First-principles data

compound & symmetry & system & functional & calculated maximum gap around the Fermi energy [eV] & calculated gap between the highest occupied and lowest unoccupied levels [eV] & observed \\
\hline
CuAlSnSe$_4$ & I$\bar{4}$ & - & HSE & 1.778 & 1.778 & CuAlSnSe4 (tetragonal): band gap 1.9 eV \\
Sc2GaAlN4 & P2/m & Cd substituting for Al, 1 in 4 & GGA-PBEsol & 1.301 & 0.000 & - \\